Calculated properties

We ran r2SCAN with half a core hole on an O atom (neighbours Ga at 1.82 Å (which has 4 O), Ga at 1.84 Å (4 O); 3.78 Å from the defect) at an O vacancy (charge 0; the missing O was bonded to 2 In and 1 Ga; nearest metals In at 1.6 Å, Ga at 1.8 Å, In at 2.7 Å, Ga at 3.0 Å and Ga at 3.3 Å) in amorphous In-Ga-O with In:Ga = 1:2 (remark: such values missed their lab check; a learned potential made the glass) and found that its O K-edge XANES onset shift (same atom, with defect minus without) is -0.24 eV and its defect-induced shift of the same atom's O K-edge absorption centroid is -0.15 eV.
When an O atom (of a hydroxyl; neighbours Ga at 1.84 Å (which has 4 O), Zn at 2.00 Å (4 O); H at 0.973 Å; 0.97 Å from the defect) at interstitial H (charge +1; as a hydroxyl; nearest metals Ga at 2.5 Å, Zn at 2.6 Å, Ga at 3.2 Å, Zn at 3.3 Å and Ga at 3.3 Å) in amorphous Ga-Zn-O with Ga:Zn = 2:1 is calculated with r2SCAN with a full core hole (remark: such values missed their lab check; a learned potential made the glass; includes a lasting rearrangement of the glass), the O K-edge XANES onset shift (same atom, with defect minus without) is 1.18 eV and the defect-induced shift of the same atom's O K-edge absorption centroid is 0.81 eV.
We ran LAK with a full core hole on r2SCAN geometries on an O atom (neighbours Ga at 1.93 Å (which has 3 O), Zn at 1.96 Å (4 O), In at 2.13 Å (5 O), Zn at 2.25 Å (5 O); 3.06 Å from the defect) at an O vacancy (charge 0; the missing O was bonded to 2 Ga and 1 Zn; nearest metals Ga at 1.5 Å, Ga at 1.7 Å, Zn at 2.0 Å, Zn at 3.5 Å and Ga at 3.6 Å) in amorphous InGaZnO_x (In/Ga/Zn molar ratio 1/1/2) (remark: such values missed their lab check; a learned potential made the glass) and found that its O K-edge XANES onset shift (same atom, with defect minus without) is -0.63 eV and its defect-induced shift of the same atom's O K-edge absorption centroid is 0.09 eV.
We ran LAK with a full core hole on r2SCAN geometries on an O atom (of a hydroxyl; neighbours In at 2.20 Å (which has 6 O), In at 2.21 Å (5 O); H at 1.002 Å; 1.0 Å from the defect) at interstitial H (charge +1; as a hydroxyl; nearest metals In at 2.4 Å, In at 2.6 Å, Ga at 3.0 Å, In at 3.1 Å and In at 3.3 Å) in amorphous InGaZnO_x (In/Ga/Zn molar ratio 3/2/1) (remark: such values missed their lab check; a learned potential made the glass) and found that its O K-edge XANES onset shift (same atom, with defect minus without) is 1.44 eV and its defect-induced shift of the same atom's O K-edge absorption centroid is 1.38 eV.
We ran LAK with a full core hole on r2SCAN geometries on an O atom (of a hydroxyl; neighbours Ga at 1.91 Å (which has 4 O), Zn at 2.02 Å (4 O); H at 0.984 Å; 0.98 Å from the defect) at interstitial H (charge +1; as a hydroxyl; nearest metals Ga at 2.5 Å, Zn at 2.5 Å, Zn at 2.8 Å, Ga at 3.0 Å and Zn at 3.3 Å) in amorphous Ga-Zn-O with Ga:Zn = 1:2 (remark: such values missed their lab check; a learned potential made the glass; includes a lasting rearrangement of the glass) and found that its O K-edge XANES onset shift (same atom, with defect minus without) is 1.97 eV and its defect-induced shift of the same atom's O K-edge absorption centroid is 1.04 eV.
We ran r2SCAN with a full core hole on an O atom (neighbours Zn at 1.97 Å (which has 4 O), Zn at 2.04 Å (4 O), In at 2.09 Å (5 O), In at 2.33 Å (6 O); 2.45 Å from the defect) at an O vacancy (charge 0; the missing O was bonded to 1 Ga and 3 Zn; nearest metals Ga at 1.4 Å, Zn at 1.7 Å, Zn at 1.8 Å, Zn at 2.5 Å and Zn at 3.5 Å) in amorphous InGaZnO_x (In/Ga/Zn molar ratio 1/3/6) (remark: such values missed their lab check; a learned potential made the glass) and found that its O K-edge XANES onset shift (same atom, with defect minus without) is 0.03 eV and its defect-induced shift of the same atom's O K-edge absorption centroid is 0.15 eV.
We ran LAK with a full core hole on r2SCAN geometries on the O atom (of those within 4 Å) whose 1s level changes most at an O vacancy (charge +2) in amorphous In-Ga-Zn oxide (In:Ga:Zn = 2:1:2) (remark: such values missed their lab check; a learned potential made the glass; some sites include a lasting rearrangement of the glass) and found that its shift in the O K-edge absorption threshold from that of the same atom with no defect, average of the 3 sites with bonds to 2 indium and 2 zinc atoms is -0.39 eV, its shift in the O K-edge absorption threshold from that of the same atom with no defect, average of the 3 sites with bonds to 3 indium and 1 zinc atoms is 0.10 eV, its mean change in the O K-edge absorption threshold of each atom on introducing the defect, over the 4 O atoms bonded to 1 In, 1 Ga and 1 Zn is -0.06 eV, its site-averaged oxygen K-edge X-ray absorption centroid shift (31 sites, each referenced to the same atom without the defect) is -0.07 eV, its O K-edge absorption centroid shift relative to the same atom without the defect, minimum over 31 sites is -0.67 eV and its shift in the center of gravity of the O K-edge absorption spectrum relative to the same atom in the defect-free structure, highest value among 31 sites is 0.48 eV.
When an O atom (neighbours Zn at 1.90 Å (which has 3 O), Zn at 1.92 Å (4 O), Zn at 2.01 Å (4 O), Zn at 2.04 Å (4 O); 2.4 Å from the defect) at an O vacancy (charge +2; the missing O was bonded to 4 Zn; nearest metals Zn at 1.9 Å, Zn at 2.3 Å, Zn at 2.3 Å, Zn at 2.6 Å and Zn at 3.1 Å) in amorphous In-Zn-O with In:Zn = 1:5 is calculated with r2SCAN with half a core hole (remark: such values missed their lab check; a learned potential made the glass), the O K-edge XANES onset shift (same atom, with defect minus without) is 0.15 eV and the defect-induced shift of the same atom's O K-edge absorption centroid is 0.15 eV.
When an O atom (of a hydroxyl; neighbours In at 2.25 Å (which has 6 O), In at 2.29 Å (6 O), In at 2.30 Å (6 O); H at 0.983 Å; 0.98 Å from the defect) at interstitial H (charge +1; as a hydroxyl; nearest metals Zn at 2.4 Å, In at 2.5 Å, In at 2.6 Å, In at 2.7 Å and Zn at 2.8 Å) in amorphous In-Zn-O with In:Zn = 2:1 is calculated with r2SCAN with a full core hole (remark: such values missed their lab check; a learned potential made the glass), the O K-edge XANES onset shift (same atom, with defect minus without) is 2.16 eV and the defect-induced shift of the same atom's O K-edge absorption centroid is 0.83 eV.
When an O atom (neighbours Ga at 1.84 Å (which has 4 O), Ga at 1.87 Å (4 O), Ga at 1.88 Å (4 O); 2.55 Å from the defect) at an O vacancy (charge 0; the missing O was bonded to 3 Ga; nearest metals Ga at 1.4 Å, Ga at 1.7 Å, Ga at 2.4 Å, Ga at 3.5 Å and In at 3.6 Å) in amorphous InGaZnO_x (In/Ga/Zn molar ratio 1/4/1) is calculated with r2SCAN with half a core hole (remark: such values missed their lab check; a learned potential made the glass), the O K-edge XANES onset shift (same atom, with defect minus without) is -0.39 eV and the defect-induced shift of the same atom's O K-edge absorption centroid is -0.40 eV.
We ran r2SCAN with half a core hole on an O atom (neighbours Ga at 1.92 Å (which has 4 O), Zn at 2.00 Å (4 O), Zn at 2.01 Å (4 O), Zn at 2.15 Å (4 O); 3.04 Å from the defect) at an O vacancy (charge 0; the missing O was bonded to 2 Ga and 1 Zn; nearest metals Ga at 1.7 Å, Zn at 1.9 Å, Ga at 2.9 Å, Ga at 3.0 Å and Ga at 3.6 Å) in amorphous Ga-Zn-O with Ga:Zn = 1:1 (remark: such values missed their lab check; a learned potential made the glass; includes a lasting rearrangement of the glass) and found that its O K-edge XANES onset shift (same atom, with defect minus without) is 0.96 eV and its defect-induced shift of the same atom's O K-edge absorption centroid is 0.14 eV.
When an O atom (of a hydroxyl; neighbours Ga at 1.85 Å (which has 4 O), Ga at 2.14 Å (5 O); H at 0.992 Å; 0.99 Å from the defect) at interstitial H (charge +1; as a hydroxyl; nearest metals Ga at 2.3 Å, Ga at 2.6 Å, In at 2.8 Å, In at 3.1 Å and In at 3.1 Å) in a-InGaZnO4 obtained at a quenching rate of 3 K ps⁻¹ is calculated with r2SCAN with half a core hole (remark: such values missed their lab check; a learned potential made the glass), the O K-edge XANES onset shift (same atom, with defect minus without) is 1.30 eV and the defect-induced shift of the same atom's O K-edge absorption centroid is 1.07 eV.
When an O atom (neighbours Ga at 1.85 Å (which has 4 O), Ga at 1.87 Å (4 O), In at 2.12 Å (5 O); 2.42 Å from the defect) at an O vacancy (charge +2; the missing O was bonded to 2 In and 1 Ga; nearest metals Ga at 2.1 Å, In at 2.2 Å, In at 2.3 Å, In at 3.2 Å and Zn at 3.3 Å) in amorphous InGaZnO_x (In/Ga/Zn molar ratio 3/1/1) is calculated with r2SCAN with half a core hole (remark: such values missed their lab check; a learned potential made the glass; includes a lasting rearrangement of the glass), the O K-edge XANES onset shift (same atom, with defect minus without) is 0.24 eV and the defect-induced shift of the same atom's O K-edge absorption centroid is -0.04 eV.
We ran LAK with a full core hole on r2SCAN geometries on an O atom (neighbours Zn at 1.93 Å (which has 3 O), In at 2.19 Å (6 O), In at 2.20 Å (6 O), In at 2.32 Å (5 O); 2.56 Å from the defect) at an O vacancy (charge +2; the missing O was bonded to 2 In and 2 Zn; nearest metals Zn at 2.4 Å, In at 2.5 Å, Zn at 2.7 Å, In at 2.8 Å and Zn at 2.9 Å) in amorphous In-Zn-O with In:Zn = 1:1 (remark: such values missed their lab check; a learned potential made the glass) and found that its O K-edge XANES onset shift (same atom, with defect minus without) is -0.19 eV and its defect-induced shift of the same atom's O K-edge absorption centroid is 0.03 eV.
We ran LAK with a full core hole on r2SCAN geometries on an O atom (of a hydroxyl; neighbours In at 2.11 Å (which has 5 O), In at 2.12 Å (6 O); H at 0.973 Å; 0.97 Å from the defect) at interstitial H (charge +1; as a hydroxyl; nearest metals In at 2.7 Å, In at 2.7 Å, In at 2.8 Å, Ga at 3.0 Å and Ga at 3.4 Å) in amorphous In-Ga-O with In:Ga = 1:1 (remark: such values missed their lab check; a learned potential made the glass) and found that its O K-edge XANES onset shift (same atom, with defect minus without) is 2.49 eV and its defect-induced shift of the same atom's O K-edge absorption centroid is 0.96 eV.
We ran r2SCAN with a full core hole on an O atom (neighbours Ga at 1.86 Å (which has 4 O), In at 2.11 Å (5 O), In at 2.11 Å (6 O); 2.78 Å from the defect) at an O vacancy (charge +2; the missing O was bonded to 3 In and 1 Ga; nearest metals In at 2.4 Å, Ga at 2.5 Å, In at 2.5 Å, In at 2.6 Å and Ga at 3.3 Å) in amorphous In-Ga-O with In:Ga = 2:1 (remark: such values missed their lab check; a learned potential made the glass; includes a lasting rearrangement of the glass) and found that its O K-edge XANES onset shift (same atom, with defect minus without) is -0.12 eV and its defect-induced shift of the same atom's O K-edge absorption centroid is 0.10 eV.
When an O atom (neighbours Ga at 1.78 Å (which has 4 O), Zn at 1.95 Å (5 O), Zn at 1.97 Å (4 O); 3.54 Å from the defect) at an O vacancy (charge 0; the missing O was bonded to 3 Ga and 1 Zn; nearest metals Ga at 1.6 Å, Ga at 1.8 Å, Ga at 2.1 Å, Zn at 2.7 Å and Ga at 3.5 Å) in amorphous Ga-Zn-O with Ga:Zn = 5:1 is calculated with r2SCAN with a full core hole (remark: such values missed their lab check; a learned potential made the glass), the O K-edge XANES onset shift (same atom, with defect minus without) is -0.10 eV and the defect-induced shift of the same atom's O K-edge absorption centroid is 0.01 eV.
When an O atom (neighbours Ga at 1.75 Å (which has 4 O), Ga at 1.76 Å (4 O); 1.56 Å from the defect) at an O vacancy (charge +2; the missing O was bonded to 2 Ga; nearest metals Ga at 2.7 Å, Ga at 2.7 Å, Ga at 2.9 Å, Ga at 2.9 Å and Ga at 3.4 Å) in amorphous In-Ga-O with In:Ga = 1:5 is calculated with LAK with a full core hole on r2SCAN geometries (remark: such values missed their lab check; a learned potential made the glass; includes a lasting rearrangement of the glass), the O K-edge XANES onset shift (same atom, with defect minus without) is -1.43 eV and the defect-induced shift of the same atom's O K-edge absorption centroid is -0.34 eV.
When an O atom (of a hydroxyl; neighbours Zn at 2.01 Å (which has 4 O), In at 2.10 Å (5 O), In at 2.54 Å (6 O); H at 0.997 Å; 1.0 Å from the defect) at interstitial H (charge +1; as a hydroxyl; nearest metals Zn at 2.3 Å, Zn at 2.5 Å, In at 2.8 Å, In at 2.8 Å and In at 3.0 Å) in amorphous In-Zn-O with In:Zn = 1:3 is calculated with r2SCAN with a full core hole (remark: such values missed their lab check; a learned potential made the glass; includes a lasting rearrangement of the glass), the O K-edge XANES onset shift (same atom, with defect minus without) is 1.42 eV and the defect-induced shift of the same atom's O K-edge absorption centroid is 1.28 eV.
When an O atom (neighbours Ga at 1.88 Å (which has 4 O), Zn at 1.93 Å (4 O), Zn at 2.09 Å (4 O), Zn at 2.10 Å (4 O); 1.54 Å from the defect) at an O vacancy (charge +2; the missing O was bonded to 1 Ga and 3 Zn; nearest metals Zn at 1.8 Å, Zn at 2.1 Å, Zn at 2.3 Å, Ga at 2.5 Å and Zn at 3.2 Å) in amorphous Ga-Zn oxide (Ga:Zn = 1:5) is calculated with r2SCAN with a full core hole (remark: such values missed their lab check; a learned potential made the glass), the O K-edge XANES onset shift (same atom, with defect minus without) is 0.31 eV and the defect-induced shift of the same atom's O K-edge absorption centroid is 0.02 eV.
We ran r2SCAN with a full core hole on an O atom (neighbours Ga at 1.83 Å (which has 4 O), Ga at 1.89 Å (5 O), Ga at 2.14 Å (5 O); 1.59 Å from the defect) at an O vacancy (charge +2; the missing O was bonded to 3 Ga; nearest metals Ga at 1.4 Å, Ga at 2.0 Å, Ga at 2.3 Å, Ga at 2.7 Å and Ga at 3.3 Å) in amorphous Ga2O3 (remark: such values missed their lab check; a learned potential made the glass) and found that its O K-edge XANES onset shift (same atom, with defect minus without) is -0.97 eV and its defect-induced shift of the same atom's O K-edge absorption centroid is -0.03 eV.
We ran r2SCAN with half a core hole on an O atom (of a hydroxyl; neighbours Ga at 1.87 Å (which has 4 O), Zn at 2.10 Å (5 O); H at 0.985 Å; 0.98 Å from the defect) at interstitial H (charge +1; as a hydroxyl; nearest metals Ga at 2.4 Å, Ga at 2.8 Å, Ga at 2.8 Å, Zn at 2.8 Å and Ga at 2.9 Å) in amorphous In-Ga-Zn oxide (In:Ga:Zn = 1:2:1) (remark: such values missed their lab check; a learned potential made the glass; includes a lasting rearrangement of the glass) and found that its O K-edge XANES onset shift (same atom, with defect minus without) is 2.03 eV and its defect-induced shift of the same atom's O K-edge absorption centroid is 0.94 eV.
We ran LAK with a full core hole on r2SCAN geometries on an O atom (neighbours Zn at 1.83 Å (which has 3 O), Zn at 2.07 Å (4 O), Zn at 2.08 Å (4 O), Zn at 2.09 Å (4 O); 2.38 Å from the defect) at an O vacancy (charge +2; the missing O was bonded to 1 In and 3 Zn; nearest metals Zn at 2.1 Å, Zn at 2.3 Å, In at 2.6 Å, Zn at 2.9 Å and Zn at 2.9 Å) in amorphous In-Zn-O with In:Zn = 1:2 (remark: such values missed their lab check; a learned potential made the glass) and found that its O K-edge XANES onset shift (same atom, with defect minus without) is -0.66 eV and its defect-induced shift of the same atom's O K-edge absorption centroid is -0.52 eV.